1. vacancy-compensated La-doped Pca2₁ HfO2, La on 6.25% of cation sites and vacancies on 1.56% of O sites, (111) film at 0% biaxial strain, one quasi-random Hf30La2O63 cell: DFT-PBEsol (remark: not checked against measurements) computed E_g (counting any defect levels) 3.50 eV